Calculated properties

compound, space group, functional, remark, result
W0.25Mo0.75S2/PtTeSe bilayer, -, r2SCAN+rVV10 with HSE06 band edges, this method failed a lab check: barrier for holes, hole barrier from the lower sheet into the upper 0.512 eV
Ag(111)/1L InSe junction, -, r2SCAN+rVV10 with HSE06 band edges, "this method failed a lab check: a barrier's change between two contacts, against spectra", electron barrier 0.152 eV; hole barrier 2.26 eV
W(110) [Im-3m] with an Yb3Si5(10-10) [P-62m] overlayer, -, r2SCAN+rVV10, -, work of separation 4.01 J/m²; shortest distance across 2.43 Å; contact potential -0.824 eV
CuInTe2(110) [I-42d] with an Ag(111) [Fm-3m] overlayer, -, r2SCAN+rVV10, this method failed a lab check: work of separation, work of separation 1.09 J/m²
PbZrO3(001) [Pbam] with a NbFeSb(100) [F-43m] overlayer, -, r2SCAN+rVV10, -, work of separation 1.94 J/m²; shortest distance across 1.90 Å; interface dipole 0.479 eV
PdCu3(110) [Pm-3m] with a Fe(110) [Im-3m] overlayer, -, r2SCAN+rVV10, -, work of separation 3.66 J/m²; shortest distance across 2.38 Å; contact potential 0.179 eV
SrSe(100) [Fm-3m] with a Mg(10-10) [P63/mmc] overlayer, -, r2SCAN+rVV10, this method failed a lab check: work of separation, work of separation 0.498 J/m²
Bi2Sn2O7(110) [Fd-3m] with a Si(110) [Fd-3m] overlayer, -, r2SCAN+rVV10, -, work of separation 1.60 J/m²; shortest distance across 1.64 Å; interface dipole 0.130 eV
BaCO3(101) [Pnma] with a Pt(100) [Fm-3m] overlayer, -, r2SCAN+rVV10, -, shortest distance across 2.13 Å; interface dipole 2.12 eV
film of NdMg2(111) [Fd-3m] on Bi2Se3(0001) [R-3m], -, r2SCAN+rVV10 with HSE06 band edges, this method failed a lab check: a barrier's change between two metals on one substrate; 4f levels left out, hole barrier 0.730 eV
I-4 Cu2ZnGeTe4(001) on Fd-3m Si(100), -, r2SCAN+rVV10 with HSE06 band edges, -, valence offset (film less substrate) 0.329 eV; conduction offset (film less substrate) -0.397 eV
Hf2Ti2N3, C2/m, PBEsol, -, density 9.93 g/cm³; energy above competing phases 1 meV/atom; states at Fermi level 0.44 per eV per atom